We ran GGA-PBEsol on RuPtO4 (Cmmm) (+2.4% (001) biaxial strain) and found that its volume per atom is 10.9 Å3/atom. When InB3Sb2As2 (Cm) is calculated with PET-OMAD-S (machine-learned potential), the volume per atom is 18.8 Å3/atom. When BePb4S5 (R-3m) is calculated with HSE, the volume per atom is 23.4 Å3/atom. We ran GGA-PBEsol on CsNaTe (P-6m2) and found that its volume per atom is 41.4 Å3/atom.